gallium monoarsenide (GaAs), Si_As-V_As complex, charge 0, C1 symmetry; PBEsol at r2SCAN's lattice; mean bond length d_Si–Ga from the defect Si to its 4 nearest Ga atoms (64-atom host supercell, 1×1×1 k-mesh): 2.378 Å